Calculated properties

Task: estimate the r²SCAN result for AgSn$_5$As$_4$ (I4/mmm, #139).
Answer: reflectivity (450 nm) 77 %, reflectivity (550 nm) 75 %, reflectivity (633 nm) 73 % and reflectivity (650 nm) 72 %

Task: estimate the r²SCAN result for NiCu$_3$Zn$_4$ (P4/mmm, #123).
Answer: reflectivity (450 nm) 50 %, reflectivity (550 nm) 59 %, reflectivity (633 nm) 78 % and reflectivity (650 nm) 80 %

Task: estimate the r²SCAN result for Rh$_4$Ge$_3$As (Pm, #6).
Answer: reflectivity (450 nm) 48 %, reflectivity (550 nm) 52 %, reflectivity (633 nm) 50 % and reflectivity (650 nm) 50 %

Q: What does r²SCAN give for Y$_3$PdCu$_3$ (Imm2, #44)?
A: The reflectivity (450 nm) is 43 %, the reflectivity (550 nm) is 55 %, the reflectivity (633 nm) is 68 % and the reflectivity (650 nm) is 70 %.

Task: estimate the r²SCAN result for RhTi$_2$S$_4$ (C2/m, #12).
Answer: reflectivity (450 nm) 35 %, reflectivity (550 nm) 41 %, reflectivity (633 nm) 46 % and reflectivity (650 nm) 47 %

Task: estimate the r2SCAN+rVV10 result for FeRuS$_2$ (P$\bar{4}$m2, #115).
Answer: reflectivity (450 nm) 42 %, reflectivity (550 nm) 47 %, reflectivity (633 nm) 45 % and reflectivity (650 nm) 44 %

Task: estimate the r2SCAN+rVV10 result for SrSn$_2$P$_2$ (R$\bar{3}$m, #166).
Answer: reflectivity (450 nm) 48 %, reflectivity (550 nm) 43 %, reflectivity (633 nm) 42 % and reflectivity (650 nm) 43 %

Q: What does r²SCAN give for Zr2MoGa (P4/mmm)?
A: The reflectivity (450 nm) is 55 %, the reflectivity (550 nm) is 54 %, the reflectivity (633 nm) is 55 % and the reflectivity (650 nm) is 54 %.

Q: What does r²SCAN give for RhAg$_2$Zn$_3$ (Cmmm, #65)?
A: The reflectivity (450 nm) is 41 %, the reflectivity (550 nm) is 57 %, the reflectivity (633 nm) is 66 % and the reflectivity (650 nm) is 68 %.

Q: What does r²SCAN give for Ta$_3$Ir$_4$Zn (P4/mmm, #123)?
A: The reflectivity (450 nm) is 53 %, the reflectivity (550 nm) is 52 %, the reflectivity (633 nm) is 48 % and the reflectivity (650 nm) is 47 %.

Task: estimate the r²SCAN result for MgNiP (P4/nmm).
Answer: reflectivity (450 nm) 37 %, reflectivity (550 nm) 34 %, reflectivity (633 nm) 23 % and reflectivity (650 nm) 22 %

Task: estimate the r²SCAN result for Li$_5$ScPd$_6$ (Cmmm, #65).
Answer: reflectivity (450 nm) 58 %, reflectivity (550 nm) 64 %, reflectivity (633 nm) 59 % and reflectivity (650 nm) 59 %

Q: What does r2SCAN+rVV10 give for BaRh$_4$Sb$_{12}$ (Im$\bar{3}$, #204)?
A: The reflectivity (450 nm) is 58 %, the reflectivity (550 nm) is 54 %, the reflectivity (633 nm) is 55 % and the reflectivity (650 nm) is 55 %.

Q: What does r²SCAN give for Sc4Pt7Ga6 (Im-3m)?
A: The reflectivity (450 nm) is 46 %, the reflectivity (550 nm) is 49 %, the reflectivity (633 nm) is 52 % and the reflectivity (650 nm) is 54 %.

Task: estimate the r²SCAN result for Y$_3$Pt$_7$Si$_4$ (C2/m, #12).
Answer: reflectivity (450 nm) 48 %, reflectivity (550 nm) 45 %, reflectivity (633 nm) 45 % and reflectivity (650 nm) 46 %

Q: What does r²SCAN give for Pd$_5$PtAs (P4/mmm, #123)?
A: The reflectivity (450 nm) is 55 %, the reflectivity (550 nm) is 57 %, the reflectivity (633 nm) is 60 % and the reflectivity (650 nm) is 61 %.

Task: estimate the r²SCAN result for ordered ScSe$_{0.25}$S$_{0.75}$ (Pm$\bar{3}$m, #221).
Answer: reflectivity (450 nm) 17 %, reflectivity (550 nm) 63 %, reflectivity (633 nm) 74 % and reflectivity (650 nm) 76 %

Task: estimate the r²SCAN result for HfZr$_5$N$_6$ (C2/m, #12).
Answer: reflectivity (450 nm) 82 %, reflectivity (550 nm) 93 %, reflectivity (633 nm) 95 % and reflectivity (650 nm) 95 %

Task: estimate the r²SCAN result for Co$_3$FeS$_4$ (P$\bar{4}$3m, #215).
Answer: reflectivity (450 nm) 33 %, reflectivity (550 nm) 39 %, reflectivity (633 nm) 40 % and reflectivity (650 nm) 40 %

Task: estimate the r²SCAN result for ordered BaGe$_{0.5}$Si$_{0.5}$ (Amm2, #38).
Answer: reflectivity (450 nm) 44 %, reflectivity (550 nm) 42 %, reflectivity (633 nm) 38 % and reflectivity (650 nm) 37 %

Q: What does r2SCAN+rVV10 give for Y$_6$Si$_2$SbSe$_3$ (C2/m, #12)?
A: The reflectivity (450 nm) is 33 %, the reflectivity (550 nm) is 33 %, the reflectivity (633 nm) is 37 % and the reflectivity (650 nm) is 37 %.

Task: estimate the r²SCAN result for LaCu$_6$In$_6$ (Immm, #71).
Answer: reflectivity (450 nm) 58 %, reflectivity (550 nm) 68 %, reflectivity (633 nm) 67 % and reflectivity (650 nm) 66 %

Q: What does r²SCAN give for beta′-AgZn (Pm-3m)?
A: The reflectivity (450 nm) is 57 %, the reflectivity (550 nm) is 52 %, the reflectivity (633 nm) is 89 % and the reflectivity (650 nm) is 92 %.

Q: What does r2SCAN+rVV10 give for La$_4$NTeSe$_2$ (Cmcm, #63)?
A: The reflectivity (450 nm) is 20 %, the reflectivity (550 nm) is 17 %, the reflectivity (633 nm) is 20 % and the reflectivity (650 nm) is 21 %.